Computed values

- Ba4 Cu3 Pd3 (space group R3m, rhombohedral): r2SCAN+rVV10 average volume per atom 29.0 Å³ per atom
- Ga1 In1 Te5 (space group I4̄, tetragonal): r2SCAN meta-GGA net magnetic moment μ 0.00 μB per atom